Computed values

* low cristobalite (SiO<sub>2</sub>), (001)-oriented surface, 5.3 Å thick film: DFT-PBEsol CBM depth below vacuum 4.30 eV [observed: SiO2 (amorphous): electron affinity 0.9 eV (300 K, approximate)]